r2SCAN ΔSCF on r2SCAN+rVV10 geometries gives a surface W atom (bonded to 10 W, and to Cl and Ta of the adsorbate; 0.1 Å above the adsorbate-free surface's top heavy atom; one of 2 alike) beside intact adsorbed TaCl5 on bare (110)-oriented tungsten surface (coverage = 0.88/nm2) (remark: its lab check passed, but had no case like this; partly dissociated, with a bond stretched by over 18%; at best metastable, as a reacted form is lower) a W 4f7/2 core-level binding energy relative to E$_{F}$ (calibrated against one experimental peak) of 31.30 eV, a ΔBE(W 4f7/2) vs. the substrate peak of -0.09 eV, a W 4f7/2 initial-state shift vs. the substrate line of 0.05 eV and a final-state relaxation term in BE(W 4f7/2) − BE(substrate W 4f7/2) of -0.14 eV.